DFT results

Task: estimate the r²SCAN result for a neutral N vacancy (site 6 of 6) in Sc3AlN4 (P2/m) (32-atom cell).
Answer: calculated largest gap near E_F 0.357 eV and calculated energy gap between occupied and unoccupied states 0.000 eV

Q: What does rVV10 give for Ta2Te3 (C2/m)?
A: The D(E) averaged from about 0.2 eV below to about 0.2 eV above E_F is 0.446 states/eV per atom.

Q: What does r²SCAN give for MnBaN3 (Cmcm)?
A: The lowest ω_opt(Γ) (< 0 if imaginary) is -58.89 cm-1.

Q: What does r²SCAN give for AlPt7Ge2 (I4/mmm)?
A: The a-axis lattice constant is 3.985 Å, the unit-cell parameter c is 19.96 Å, the theoretical density is 16.11 g/cm^3, the mean nearest-neighbour (NN) spacing is 2.563 Å and the minimum atomic pair distance r_min is 2.509 Å.

Q: What does rev-vdW-DF2 give for a neutral Cu monovacancy (VCu) (next to 1 Au, 1 In and 6 Sn) in Sn6InCu3Au2 (R-3) (24-atom cell, from the pure elements) (remark: doubtful: it includes the strain energy of another functional's geometry)?
A: The defect formation enthalpy ΔH_f is -0.27 eV.

Q: What does GW (G₀W₀@r²SCAN) give for a sheet of TeSe2 (C2/m) (4 layers)?
A: The calculated minimum vertical band gap is 1.551 eV.

Task: estimate the r²SCAN result for ordered Cd0.5Zn0.5S(010) (Cm) (9.8 Å film).
Answer: electron affinity χ 3.88 eV

Task: estimate the SOGGA11 result for Pb substituting for In (PbIn) in Ga7InSe6S2 (P3m1) (1 in 4) (remark: doubtful: the moment doesn't fit the electron count, so bands are partly filled on this k-mesh).
Answer: total magnetic moment per cell 0.771 Bohr magnetons and largest atomic spin magnetic moment 0.105 Bohr magnetons

Q: What does r²SCAN give for In4PdIrBa2(010) (Amm2) (9.0 Å film)?
A: The E_surf is 0.86 J/m2.

Task: estimate the HSEsol result for Ru4TiSi2Ge (Pmmm).
Answer: calculated bandgap energy 0.00 eV

Task: estimate the r²SCAN result for Cd substituting for Ga in Mg5Ga2 (C2/c) (1 in 8).
Answer: substitution energy E_sub 0.36 eV

Q: What does r²SCAN give for neptunium(100) (P4/nmm) (6.8 Å film)?
A: The work function φ is 3.51 eV.

Q: What does GGA-PBEsol give for a (010)-oriented surface of paolovite (SnPd2) (6.5 Å film)?
A: The E_surf is 1.29 J/m2.

Task: estimate the GGA-PBEsol result for Ge substituting for N in ZnN2O6 (Pa-3) (1 in 8).
Answer: total magnetic moment per cell 0.999 Bohr magnetons and largest atomic spin magnetic moment 0.087 Bohr magnetons

Task: estimate the SOGGA result for Ba substituting for Na (Ba_Na) in VNa2KO4 (I-42m) (1 in 8) (remark: doubtful: it includes the strain energy of another functional's geometry).
Answer: substitution energy E_sub -0.12 eV

Q: What does PET-OMAD-S (machine-learned potential) give for AuK2Br4 (P4/mmm)?
A: The bulk modulus K is 13 GPa.

Q: What does r²SCAN give for a neutral Rb-on-Au antisite in RbK3Au2P2 (Pm) (32-atom cell)?
A: The mean outward relaxation of the nearest neighbours around the defect is 0.294 Å and the largest atomic shift in the host crystal is 0.504 Å.

Q: What does HSE give for a (001) film of Ni2Co5 (about 11 Å thick ({210} on the underlying cubic axes)) (remark: doubtful: the run may have ended in a false, metastable or unconverged electronic or spin state)?
A: The net spin moment is 1.65 Bohr magnetons per atom.

Task: estimate the TM result for lithium aluminum selenide(110) (I-42d) (8.3 Å film).
Answer: electron affinity χ 3.27 eV

Q: What does optB86b-vdW give for Ru4Pd4SbAs3 (P-43m)?
A: The calculated bandgap energy is 0.00 eV.

Task: estimate the HSE result for GaCuZr4(101) (P4/mcc) (4.1 Å film).
Answer: work function φ 3.54 eV

Q: What does MS-B86bl give for AuPdSb2(10-10) (P-3m1) (14.7 Å film)?
A: The D(E) averaged from about 0.2 eV below to about 0.2 eV above E_F is 0.458 states/eV per atom.

Task: estimate the r²SCAN result for Al3MnY3Ge2(10-10) (P-62m) (17.9 Å film) (remark: not the ground state; doubtful).
Answer: spin polarization P close to the Fermi level -36.60 %

Q: What does HSE give for Ni3Ti3GeSi2(10-10) (P-62m) (5.3 Å film) (remark: doubtful: it includes the strain energy of another functional's geometry)?
A: The E_surf is 2.89 J/m2.